First-principles data

Within r2SCAN, MgCdSn2P2As2 [P1] (+3% uniaxial strain along [100], other dimensions held) is found to have an elastic strain energy of 6.115 meV atom⁻¹ and an axial stress under uniaxial loading (tensile positive) of 2.427 GPa. CaAgSeCl [R-3m] (+3% biaxial strain in the (0001) plane) was studied in r²SCAN+D3(BJ) (remark: without LO-TO splitting), where its ω$_{max}$(Γ) equals 245 cm-1.